{"compound": "bixbyite diindium trioxide", "system": "Fe dopant on an In site (Fe_{In}), charge +2, spin 3/2, on the In site with 6 O at a mean 2.18 Å, about S6 symmetry, nucleus: In with 6 O at 2.13 to 2.23 Å, 6.35 Å from the atom with the most spin, mean of 6 alike", "method": "HSE06", "remark": "the isotropic part lacks core polarization", "¹¹⁵In isotropic hyperfine constant [MHz]": 1.00, "b(¹¹⁵In) (A∥ = a + 2b) [MHz]": 0.07}
{"compound": "indium gallium zinc oxide (InGaZnO4)", "space_group": "P2/m, no. 10", "system": "vacancy–Li complex (Va_{O}–Li_{Zn}), Ga and Zn ordered in rows, charge 0, spin 1/2, on the O site with 3 In and 1 Zn at a mean 2.12 Å, about Cs symmetry, nucleus: In with 5 O at 2.13 to 2.21 Å, 3.38 Å from the atom with the most spin, mean of 2 alike", "method": "PBEsol on HSE06 geometries", "remark": "this charge is never the stable one; the isotropic part lacks core polarization", "¹¹⁵In isotropic hyperfine constant [MHz]": 913, "b(¹¹⁵In) (A∥ = a + 2b) [MHz]": 20.6}